Compound	Case	Functional	Remark	Result
indium-gallium-zinc-oxygen glass (14.3 at.% In, 14.3 at.% Ga, 14.3 at.% Zn and 57.1 at.% O)	antisite Ga on the Zn site, mean of the individual site values	r²SCAN	the same calculation in HSE06 failed its lab check; a learned potential made the glass; only 1 of 6 sites gave a value	(+/−) charge transition level above the VBM 2.15 eV
gallium-oxygen glass (40 at.% Ga and 60 at.% O)	Ge substituting for Ga, mean of the individual site values	HSE	this method failed its lab check; a learned potential made the glass; often metastable	(+/0) charge transition level above the VBM 3.99 eV; donor ionization energy (+/0) -0.24 eV